Simulation summary

With GGA-PBE, we obtain for a free-standing 2D crystal of ordered W0.25Mo0.75Se3 an electronic density of states near the Fermi level (within about 0.2 eV) of 0.405 states/eV per atom.
Calculations on MoNb2CN2 (space group P3m1, No. 156) with r²SCAN yield an electronic density of states near the Fermi level (within about 0.2 eV) of 0.515 states/eV per atom.
With GGA-PBEsol, we obtain for HfNb2N3 (space group I4/mmm, No. 139) (uniaxially strained by +2% along [001]) an electronic density of states near the Fermi level (within about 0.2 eV) of 0.362 states/eV per atom, a strain-induced change in total energy of 6.575 meV atom⁻¹ and a uniaxial stress (tension positive) of 9.534 GPa.
With GGA-PBEsol, we obtain for Ti2NF2Cl (space group Pmmm, No. 47) (uniaxially strained by -2% along [010]) an electronic density of states near the Fermi level (within about 0.2 eV) of 0.435 states/eV per atom and a uniaxial stress (tension positive) of -8.439 GPa.
With r²SCAN, we obtain for Sr2CuO3 (distrontium cuprate) (space group Immm, No. 71) (uniaxially strained by -1.5% along [010]) an electronic density of states near the Fermi level (within about 0.2 eV) of 0.118 states/eV per atom, a strain-induced change in total energy of 1.858 meV atom⁻¹ and a uniaxial stress (tension positive) of -2.687 GPa.
Calculations on In (space group Im-3m) with PBE+SOC yield an electronic density of states near the Fermi level (within about 0.2 eV) of 0.491 states/eV per atom.
Calculations on NbSSe (space group R3m, No. 160) (at the lattice parameters of MoSSe) with r²SCAN yield an electronic density of states near the Fermi level (within about 0.2 eV) of 0.814 states/eV per atom and a Fermi velocity averaged over the Fermi surface of 2.505 10⁵ m/s.
With WC, we obtain for PbSrCrBiSe6 (space group F-43m, No. 216) an electronic density of states near the Fermi level (within about 0.2 eV) of 0.771 states/eV per atom, a spin polarisation of the electronic states near the Fermi level of 38.54 % and a largest local magnetic moment (spin contribution) of 2.603 Bohr magnetons.
With revPBE, we obtain for TiAl (titanium aluminide) (space group C2/m, No. 12) an electronic density of states near the Fermi level (within about 0.2 eV) of 0.641 states/eV per atom.
With r²SCAN, we obtain for Si2CGe (space group Pmn21, No. 31) an electronic density of states near the Fermi level (within about 0.2 eV) of 0.092 states/eV per atom.
With optB88-vdW, we obtain for LiRh2As (space group Fm-3m, No. 225) (at 3 GPa) an electronic density of states near the Fermi level (within about 0.2 eV) of 0.592 states/eV per atom and a Fermi velocity averaged over the Fermi surface of 2.643 10⁵ m/s.
Calculations on MnRh (space group Pm-3m) with GGA-PBE yield an electronic density of states near the Fermi level (within about 0.2 eV) of 0.797 states/eV per atom, a Fermi velocity averaged over the Fermi surface of 3.888 10⁵ m/s, a spin polarisation of the electronic states near the Fermi level of 80.58 %, a Voigt–Reuss–Hill shear modulus of 86.50 GPa, an aggregate Young's modulus Y (VRH) of 224.6 GPa and a C11 of 267.9 GPa.
Calculations on TiMoS4 (space group Cm) with PBE+D3(BJ) yield an electronic density of states near the Fermi level (within about 0.2 eV) of 0.574 states/eV per atom.
With GGA-PBE, we obtain for Li3AuBr4 (space group I4/mmm, No. 139) (at the lattice parameters of Li3AuCl4) an electronic density of states near the Fermi level (within about 0.2 eV) of 0.072 states/eV per atom.
With r²SCAN+rVV10, we obtain for TaSnS3Se (space group P3m1, No. 156) (at the lattice parameters of VSnS3Se) an electronic density of states near the Fermi level (within about 0.2 eV) of 0.326 states/eV per atom.
Calculations on Ag2PbSiO4 (space group P-3m1, No. 164) (at 4 GPa) with DFT-LDA yield an electronic density of states near the Fermi level (within about 0.2 eV) of 0.230 states/eV per atom.